DFT results

The (11-20) surface of Al2O3 (R-3) (4.8 Å film) was studied in PBE+D3(BJ), where its ionization energy equals 6.90 eV. a (112̄0)-oriented ordered Mg₀.₂Cd₀.₈Se surface (R3m) (8.7 Å film) was studied in PBEsol+D3, where its electron affinity equals 4.16 eV. MoTaO4 (P-421m) was studied in PBE, where its density of states within about 0.4 eV of the Fermi level equals 0.405 states/eV per atom. Within PBEsol+D3, the (11-20) surface of BiSb (R3m) (6.7 Å film) is found to have an electron affinity of 4.46 eV. A free-standing 2D crystal of H1 O2 Sc1 (Cmc2₁) (2 layers) was studied in PET-OMat-S+D3(BJ) (machine-learned potential), where its cleavage energy equals 1.02 J/m². A free-standing 2D crystal of S5 Te1 W3 was studied in r2SCAN (remark: doubtful), where its ionization energy equals 5.22 eV. Within PBEsol, a (100)-oriented Ga1 Li1 S2 surface (Pna2₁) (9.8 Å film) is found to have an electron affinity of 3.60 eV. Within RPBE, a (100)-oriented Ge1 Si1 Sn1 surface (Ima2) (6.2 Å film, hydrogen-capped) is found to have an ionization energy of 4.58 eV.